Simulation summary

compound  space group  system  functional  calculated band gap [eV]
Zr2HfN  Immm  in the unit cell of Zr2TiN  optB88-vdW  0.00
H2SO4  C2/c  pressure: 1.5 GPa  HSE06+D3(BJ)  8.60
Co4GeSi  P4/mmm  -  HSE06  0.00
Ga4PAs2N  Amm2  -  PBEsol  0.00